Calculated properties

DFT (r2SCAN) run on ZnPtPd14 (space group Amm2) finished: mean atoms-in-molecules (AIM) basin volume for Pd = 15.0 Å³, mean atoms-in-molecules (AIM) basin volume for Pt = 17.2 Å³, mean atoms-in-molecules (AIM) basin volume for Zn = 10.9 Å³
DFT (r2SCAN) run on AuPtBa3 (space group C2/m) finished: mean atoms-in-molecules (AIM) basin volume for Ba = 31.1 Å³, mean atoms-in-molecules (AIM) basin volume for Pt = 41.3 Å³, mean atoms-in-molecules (AIM) basin volume for Au = 43.2 Å³
r2SCAN+rVV10 run on C14H13AuCl2N4O2 (space group P-1) finished: mean atoms-in-molecules (AIM) basin volume for Au = 18.8 Å³, mean atoms-in-molecules (AIM) basin volume for C = 9.1 Å³, mean atoms-in-molecules (AIM) basin volume for O = 17.9 Å³, mean atoms-in-molecules (AIM) basin volume for N = 12.9 Å³, mean atoms-in-molecules (AIM) basin volume for H = 5.8 Å³, mean atoms-in-molecules (AIM) basin volume for Cl = 29.6 Å³
DFT (r2SCAN) run on Pd6Ga2B (space group Fm-3m) finished: mean atoms-in-molecules (AIM) basin volume for Pd = 16.0 Å³, mean atoms-in-molecules (AIM) basin volume for Ga = 13.2 Å³, mean atoms-in-molecules (AIM) basin volume for B = 5.3 Å³